compound; symmetry; functional; remark; result
intermetallic TiMo2Ni9; #69; LDA; -; average DOS within approximately ±0.4 eV of the Fermi level 0.691 states/eV per atom
Cs2MgC2O6; #166; TPSS; doubtful; hole conductivity effective mass (directional harmonic mean) 1.945 m_0
cadmium gallium lead arsenide CdGa2PbAs4; #121; PBEsol; -; formation energy per atom -0.10 eV/atom
Ti3P4; Pnma; PET-OMat-S (machine-learned potential); -; formation energy per atom -0.85 eV/atom